Computed values

[rev-vdW-DF2] 3R-TaSe2 (space group R3m, rhombohedral), P = 4 GPa: electronic density of states near the Fermi level (within about 0.2 eV) = 0.790 states/eV per atom, mean magnitude of the group velocity on the Fermi surface = 2.820 10⁵ m/s
[r²SCAN] Zn2CuP2O8 (space group P-1, triclinic), (100) plane strained biaxially by -2.4%: calculated energy band gap = 1.54 eV
[v2-sregTM] K2CAs2 (space group I4/mmm, tetragonal): calculated min. direct gap = 1.638 eV
[GGA-PBEsol] ordered InGa0.5Al0.5O3 (space group Cm, monoclinic), (010) plane strained biaxially by -0.5% (remark: doubtful): hole eff. mass (directional harmonic avg.) = 2.010 m₀
[PBEsol+SOC] ordered Mg0.5Cd0.5O (space group P4/nmm, tetragonal) (remark: doubtful): hole eff. mass (directional harmonic avg.) = 0.743 m₀
[HSE] GeTiO3 (space group P4mm, tetragonal), P = 16 GPa: volumetric strain = -15.18 %
[SG4] InSc2Se (space group P63/mmc, hexagonal): electronic density of states near the Fermi level (within about 0.2 eV) = 0.567 states/eV per atom
[MACE-MPA-0 (machine-learned potential)] MnCdAl2 (space group I4/mmm) (remark: not the ground state): ΔHf = 0.06 eV/atom